First-principles data

We ran DFT-LDA on AgAu11In2Sn2 [I4/mmm] (remark: doubtful: it includes the strain energy of another functional's geometry) and found that its formation energy referenced to the P4/mmm phases of Ag₆InSn and Au₆InSn is -9.143 meV/atom.